First-principles data

Compound; Symmetry; Case; Method; Cell length a [Å]; c [Å]; Density [g/cm^3]; Mean distance to the closest neighbouring atom [Å]; Smallest first-neighbour distance of niobium [Å]; Longest center-to-vertex distance in the Nb coordination polyhedron [Å]
Nb4CN3; P3m1; -0.75% biaxial strain in the (0001) plane; PBE; 3.194; 12.04; 6.647; 2.005; 1.976; 2.119